{"compound": "cubic In2 Li1 Pd1", "space_group": "Fm-3m", "system": "temperature: 1200", "method": "PET-MAD, by classical dynamics", "linear thermal expansivity α averaged over 300–1200 K in MD with a foundation potential [ppm/K]": 31.3}